Computed values

Within r2SCAN meta-GGA, CsTlZnF6 (space group Imma) is found to have a valence-band separation Ev1 − Ev2 of 0.67 eV.
Within r2SCAN+SOC, GaSb (space group R-3m) is found to have a SOC-induced valence-band spin splitting of 0.00 meV, a valence-band spin-splitting strength αv of 0.00 eV Å, a conduction-electron spin splitting of 0.00 meV and a linear spin-splitting coefficient of the conduction band of 0.00 eV Å.
Within r2SCAN meta-GGA, Ca3Au4In2 (space group C2/m) is found to have a bulk modulus of 59 GPa.
Within r2SCAN meta-GGA, α-LiNbWO6 is found to have an electron density-of-states effective mass of 4.6 m_e, an effective density of states in the conduction band at 300 K of 2.5e+20 per cm³, an energy offset of the second conduction band from the first of 0.00 eV, a hole effective mass of 2.9 m_e, an effective hole mass for density of states calculations of 2.9 m_e and a Nv at 300 K of 1.2e+20 per cm³.
AgGa4Al5 (space group C2/m) was studied in r2SCAN meta-GGA, where its zz component of the Ag electric-field-gradient tensor in its principal axis system equals -1.39 ×10²¹ V/m² and its EFG asymmetry parameter η at the Ag site equals 0.03.
Within r2SCAN+rVV10, C13H14FNO6 (space group P-1) is found to have a calculated Eg^dir of 2.67 eV.
Cs2KInSb2 (space group Ibam) was studied in r2SCAN+SOC, where its SOC-induced valence-band spin splitting equals 0.00 meV, its valence-band spin-splitting strength αv equals 0.00 eV Å, its conduction-electron spin splitting equals 0.00 meV and its linear spin-splitting coefficient of the conduction band equals 0.00 eV Å.
Within r2SCAN meta-GGA, Mg2CuZn3 (space group P63/mmc) is found to have a zz component of the Mg electric-field-gradient tensor in its principal axis system of 0.34 ×10²¹ V/m², an EFG asymmetry parameter η at the Mg site of 0.00, a Mg quadrupolar coupling magnitude of 1.65 MHz, a highest-frequency Mg NQR line of 0.495 MHz, a zz component of the Cu electric-field-gradient tensor in its principal axis system of -2.17 ×10²¹ V/m² and an EFG asymmetry parameter η at the Cu site of 0.00.
Within r2SCAN meta-GGA, Rh4AsP (space group R-3m) is found to have a resistivity × MFP, worst axis of 11.7 ×10⁻¹⁶ Ω m².
Within r2SCAN meta-GGA, MgCoIr (space group Imma) is found to have a shortest Co–Co distance of 2.46 angstrom, a shortest Co–Ir bond length of 2.48 angstrom and a shortest Mg–Co bond length of 2.84 angstrom.
Within r2SCAN meta-GGA, SrLa2Ag2Al7 (space group R-3m) is found to have an average Bader volume of Sr of 19.0 Å³, an average Bader volume of La of 23.6 Å³, an average Bader volume of Ag of 25.5 Å³ and an average Bader volume of Al of 19.9 Å³.
Within r2SCAN+rVV10, Ca3Bi2 (space group R-3c) is found to have a conduction-band effective mass of 0.18 m_e.